DFT results

Task: estimate the evGW0@r2SCAN result for BiBaO$_{2}$Br (space group No. 107).
Answer: calculated energy gap 2.90 eV

Task: estimate the TASK result for Mg2Zn3S4Se (space group R3m).
Answer: calculated energy gap 3.45 eV